First-principles data

Crystal & Space group & System & Theory & Remark & Calculated electronic band gap [eV] \\
\hline
Mg$_2$Hg$_2$SSe$_3$ & R3m & - & B1WC & - & 0.90 \\
ZnPbTe$_2$ & P4/mmm & - & HSE06 & - & 0.00 \\
tetragonal LaNaRb2F6 & I4/m & - & GGA-PBEsol & - & 6.31 \\
SrBi$_2$SnO$_6$ & R3 & -2.4% biaxial strain parallel to (10$\bar{1}$0), zero out-of-plane strain & GGA-PBEsol & doubtful: the cells may differ in a second way, such as a distortion that only some of them made, so their differences needn't come from the stated change & 2.83 \\
TaNiCo$_4$ & F$\bar{4}$3m & - & HSE06 & - & 0.00 \\
Ca$_2$RuIrO$_6$ & C2/m & - & LDA & - & 0.00 \\
La$_2$CCl$_2$ & P$\bar{3}$m1 & - & rVV10 & - & 0.44 \\
manganese tetraboride (MnB$_4$) & Immm & up-up-down spin configuration & HSE12s & - & 0.00 \\
MgPtNiIn & F$\bar{4}$3m & under 4 GPa & HSE06 & - & 0.00 \\
RhPt$_5$ & P4/mmm & - & r2SCAN-L & - & 0.00 \\
Cs$_2$Rb$_2$KCuAs$_2$ & R$\bar{3}$m & at the lattice parameters of Cs$_2$Rb$_2$KCuSb$_2$ & HSE06 & - & 0.64 \\
C20H18F2N2O4 & P-1 & - & HISS & - & 2.51 \\
HfV$_2$C$_2$ & C2/m & Immm atomic arrangement & GGA-PBEsol & - & 0.00 \\
V$_4$Fe$_5$Ge & P4/mmm & - & MS-B86bl & doubtful & 0.00 \\
Sr$_2$PdAuIn$_4$ & Amm2 & - & HSE06 & - & 0.00 \\
La$_6$Mn$_2$InGaS$_{14}$ & P3 & ISPIN = 1 & r²SCAN & - & 0.33 \\